| Crystal | Symmetry | Theory | Remark | Maximum zone-center phonon frequency (no LO-TO splitting) [cm-1] |
|---|---|---|---|---|
| AuSnSb2 | Cmmm | PET-OMat-S (machine-learned potential) | without LO-TO splitting | 131 |
| intermetallic Pt8Pd2ZnHg | I4/mmm | MACE-MPA-0 (machine-learned potential) | without LO-TO splitting | 189 |